We ran PBEsol on Cs2WO3 in P-62c, #190 and found that its mean atomic volume is 28 Å^3/atom.
We ran BEEF-vdW on Li2ZnGeS4 in Aem2, #39 (remark: doubtful: it includes the strain energy of another functional's geometry) and found that its relative energy vs. I-4 ordering is 7.700 meV atom⁻¹.
We ran r²SCAN on Zr4NiIrGe2Si2 in Cm, #8 and found that its average nearest-neighbor distance at the 4-coordinate Ir site is 2.424 Å.
When AgNi2SbTe4 in I-42m, #121 is calculated with PBEsol, the formation energy from the elements is 0.0 eV atom⁻¹.
When 1T-palladium ditelluride (shear strain of +0.75% between the [0001] and [1-100] directions) is calculated with HSE06 (remark: doubtful), the Fermi-surface average of vF is 6.689 10⁵ m/s.
We ran r²SCAN on RaSr2PdO5 in Immm, #71 and found that its formation energy from the elements is -2.3 eV atom⁻¹.
When SnGe2O3 in P21/m is calculated with rev-vdW-DF2, the formation energy from the elements is -1.3 eV atom⁻¹.
We ran r²SCAN on PbGe3 in P3m1, #156 and found that its N(E) within ~0.2 eV of EF is 0.306 states/eV per atom.